First-principles data

formula	system	method	remark	¹⁷O HFC principal value Aii (lowest in magnitude) [MHz]	oxygen-17 hyperfine interaction tensor eigenvalue with the middle absolute value [MHz]	¹⁷O A-tensor eigenvalue of largest magnitude [MHz]	core contribution to the ¹⁷O Fermi contact term [MHz]
baddeleyite-type HfO2	ruthenium in an interstitial position (Ru_i), charge -1, spin 1/2, about C1 symmetry, nucleus: O with 4 Hf at 2.18 to 2.32 Å and 1 Ru at 2.28 Å, 2.28 Å from the atom with the most spin	HSE	this charge is never the stable one	-64.0	-64.3	-98.8	8.63
low quartz (SiO2)	pair made of a substitutional fluorine impurity at the oxygen site and a substitutional arsenic impurity at the silicon site (F_O–As_Si), charge +1, spin 1/2, about C1 symmetry, nucleus: O with 1 Si at 1.67 Å and 1 As at 1.71 Å, 1.71 Å from the atom with the most spin	HSE	this charge is never the stable one	2.27	3.01	-85.4	23.6
alpha-Al2O3	substitutional carbon impurity at the oxygen site (C_O), charge +1, spin 1/2, about C1 symmetry, nucleus: O with 4 Al at 1.84 to 2.17 Å, 2.51 Å from the atom with the most spin	HSE	this charge is never the stable one	-20.4	-20.5	-49.4	7.40